Simulation summary

NaSnAs in P63mc was studied in PBEsol on HSE06 bands with spin–orbit coupling (remark: doubtful), where its electron mobility at 300 K (in the basal plane) equals 288.7 cm²/(V s).